Computed values

Formula	Symmetry	Case	Method	Remark	Result	experimental value
CoCl2·H2O	Pna2_1, No. 33	(110) slab, top layer H, then H and O, from the bulk band edges	r2SCAN+U+rVV10	-	EA 3.42 eV	-
KC6O3NH2Cl2	P-1, No. 2	(001) slab, top layer Cl, then H, from the bulk band edges	r2SCAN+rVV10	-	EA 4.08 eV	-
Ba2Mg3Si4	C2/m, No. 12	(20-1) slab, top layer Mg, then Si and 2 Si	r2SCAN meta-GGA	-	displacement of surface magnesium atoms away from the middle of the slab -0.20 Å	-
MnB4	Pnnm	(100) surface, ending in Mn over B and, on the other side, ending in B over B and B	r2SCAN meta-GGA	-	average surface energy 3.18 J/m^2; mean direction-averaged surface stress (tensile positive) 0.9 N/m	-
SrCu2O4	I4_1/a, No. 88	Cu self-interstitial	r2SCAN with HSE06 band edges	further charges may be stable	luminescence band width at 300 K for capture of a hole by the defect with charge +1 0.23 eV	-
K3AlAs2	P-1, No. 2	Tm dopant on a K site, crystallographic site 2i, (x, y, z) = (0.46, 0.42, 0.31)	r2SCAN+rVV10 with HSE06 band edges	further charges may be stable	zero-phonon line for hole capture in charge state +1 0.64 eV; relaxation energy E_rel (hole capture, initial charge +1) 0.81 eV	-
alpha-alumina	-	complex of an Y dopant on an Al site and the O self-interstitial	HSE06 hybrid DFT	-	pairing energy for (Y_Al–O_i)^{2+} from Y_Al^{+} + O_i^{+} (> 0 is attractive) 0.42 eV; pairing energy for (Y_Al–O_i)^{+} from Y_Al^{0} + O_i^{+} (> 0 is attractive) 0.60 eV; pairing energy for (Y_Al–O_i)^{0} from Y_Al^{0} + O_i^{0} (> 0 is attractive) 0.64 eV	-
germanium telluride	Pnma, No. 62	(001) slab, top layer Ge, then 2 Te, from the bulk band edges	HSE06 hybrid DFT	-	EA 3.90 eV	GeTe (R3m): electron affinity = 4.2 eV (2e+20 carriers per cm³, from Al-Al2O3-GeTe junction, tunnelling)